Formula, Space group, Case, Method, Remark, Result
rhombohedral ordered AlAs0.5Sb0.5, "R3m, No. 160", -, GGA-PBE, -, hole mass (harmonic mean over directions) 0.202 m_e
trigonal AuIn, "P3m1, No. 156", -, GGA-PBE, -, density of states within about 0.4 eV of the Fermi level 0.344 states/eV per atom
3R-MoSSe, -, -, GFN1-xTB (tight binding), doubtful: it relaxed to a cell whose proportions differ from the given one's by over 8%, volume 18.6 Å³ per atom
Au2WS4, P-42m, -1.5% uniaxial strain along [110], PBE+D3(BJ), doubtful, static dielectric constant 7.8